First-principles data

When the gas-phase dissociative ionization e⁻ + PFBr2 → PFBr + Br⁺ + 2 e⁻ is calculated with B2GP-PLYP-D3(BJ)//ωB97X-D3(BJ) (remark: not checked against measurements), the thermodynamic threshold energy at 0 K is 14.37 eV.
We ran r2SCAN+rVV10 with HSE06 band edges on Zn in an interstitial position (Zn(i)) in 2H-molybdenum(IV) sulfide in P63/mmc (each chemical potential set to the energy per atom of the pure element) (remark: a lower state may be missing; not checked against measurements) and found that its defect formation energy with EF halfway between the VBM and CBM is 1.36 eV and its q minimizing the formation energy E_f(q) at EF = Eg/2 above the VBM is 1 e.
When ZB gallium(III) arsenide is calculated with HSE06 (partly with r2SCAN force constants) + Boltzmann transport (3- and 4-phonon and isotope scattering) (remark: only informally compared with measurements), the kL (T = 300 K, boundary scattering length 20 nm) is 7.41 W m-1 K-1, the kL (T = 300 K, boundary scattering length 100 nm) is 17.3 W m-1 K-1 and the kL (T = 300 K, boundary scattering length 1000 nm) is 33.4 W m-1 K-1.
When [Pb(OH)3]⁻(aq) (distorted trigonal pyramidal, singlet) is calculated with B3LYP-D4/C-PCM with no outer waters, the O-H bond distance (most positive H) is 0.970 Å, the vibrational ZPE is 90.2 kJ/mol, the ν_sym(Pb–ligand) in the harmonic approximation is 368 cm⁻¹ and the number of atoms coordinated to Pb is 3.
When As on a lattice site (As(C)) in carbon in Fd-3m (q = +1, n_def = 1 × 10²⁰ cm⁻³, no scattering by free carriers) is calculated with r2SCAN + T-matrix and Boltzmann transport (remark: this method missed its lab check on dopants that give free carriers), the average phonon-defect scattering rate at 4 THz due to the mass difference only is 1.6 ns⁻¹, the average phonon-defect scattering rate at 6 THz due to the mass difference only is 15 ns⁻¹, the average phonon-defect scattering rate at 8 THz due to the mass difference only is 150 ns⁻¹, the average phonon-defect scattering rate at 12 THz due to the mass difference only is 220 ns⁻¹, the average phonon-defect scattering rate at 16 THz due to the mass difference only is 73 ns⁻¹ and the average phonon-defect scattering rate at 24 THz due to the mass difference only is 75 ns⁻¹.
When H2 adsorbed on N(CH3)2-precovered Mo(110) with 2.7 N(CH3)2 per nm² (supercell area of 1.12 nm²) is calculated with rev-vdW-DF2 (remark: this method missed its lab check on clean surfaces; an adsorbed state may be short-lived), the adsorption energy ΔE_ads (exothermic negative) is -0.40 eV.
When a defect pair of Hf-site Zr and H in an interstitial position (Zr(Hf)–H(i)) in monoclinic hafnium dioxide (charge -1, C1 symmetry, local vibrational mode: the highest of 3) is calculated with RPBE at r2SCAN's lattice, the harmonic frequency ω is 1512 cm⁻¹.
We ran harmonic transition-state theory on RPBE//rev-vdW-DF2 on cleavage of Al(C2H5)Cl* into AlCl* and C2H5* on γ-TiAl(110) terminated by Al and found that its log10 k_fwd (s⁻¹) at 200 °C is 7.6, its log10 k_fwd (s⁻¹) at 300 °C is 8.4, its log10 k_fwd (s⁻¹) at 400 °C is 8.9 and its base-10 logarithm of the per-site reverse rate constant in s⁻¹ at 300 °C and unit coverages is 10.4.